DFT-PBEsol run on BaMnAs2O8 [C2/m], neutral As vacancy, 36-atom cell, from the pure elements (remark: not the ground state) finished: ΔEf = 7.13 eV
PET-OMAD-S (machine-learned potential) run on Ta3V8Au [P3m1], neutral vacant vanadium site (Va_V) (site 3 of 4), 36-atom cell, from the pure elements finished: ΔEf = 2.37 eV